First-principles data

Mg solute at the Σ19(331)[1-10] STGB in fcc Cu, Cu-site substitution, solute areal density 3.59 nm⁻²
functional: r²SCAN
shortest Mg-Mg distance: 2.53 Å
shortest Mg-Cu distance: 2.72 Å
Bader charge of the Mg solute: 1.53 e
expansion normal to the boundary, relative to the clean one: 0.14 Å